DFT results

Q: What does PBE+D3(BJ) give for a 2D sheet of SnSSe (space group P2<sub>1</sub>/m) (3-layer)?
A: The mean distance to the nearest neighbour is 2.631 Å, the height between the outermost atoms is 15.16 Å and the mean spacing of the layers is 5.965 Å.

Q: What does PBE+D3(BJ) give for As substituting for Ge (As<sub>Ge</sub>) (next to 4 Ge) in Ge<sub>3</sub>C (space group P-3m1) (1/24 substitution)?
A: The density of states within about 0.4 eV of the Fermi level is 0.186 states/eV per atom.

Q: What does DFT-PBEsol give for a neutral C interstitial in L12 TaIr3 (space group Pm-3m) (32-atom cell, Ir-rich) (remark: doubtful)?
A: The defect formation energy is 2.21 eV.

Q: What does SevenNet-l3i5 (machine-learned potential) give for the (001) surface of Th2S3-type dititanium trioxide (8.2 Å slab)?
A: The surface energy is 1.45 J/m².